First-principles data

HSE06 predicts that an Ir-for-In substitution in Al3InAs4 (P-43m, cubic) (chemically ordered alloy) (remark: spin-orbit coupling matters here, and is left out; less sure for a partly filled d or f shell; a charge may not be stable) has a (2+/+) thermodynamic transition level above the valence band edge of 0.19 eV, a (2+/+) thermodynamic transition level below the conduction band edge of 1.96 eV, a (-/3-) thermodynamic transition level above the valence band edge of 2.12 eV and a (-/3-) thermodynamic transition level below the conduction band edge of 0.03 eV. HSE06 gives a pair made of a C-for-O substitution and an Y-for-Hf substitution in ZrHfO4 (Pc, monoclinic) (chemically ordered alloy, most stable configuration at every charge state) (remark: the pair may not be bound; its two charges lie on unlike sites or axes; not checked against measurements) a (-/2-) thermodynamic transition level above the valence band edge of 3.47 eV, a shift per unit pressure of the (-1/-2) defect level measured from the valence band edge, ET − EV of 18 meV/GPa and a ∂(E_CBM − ε(-1/-2))/∂P of -8 meV/GPa.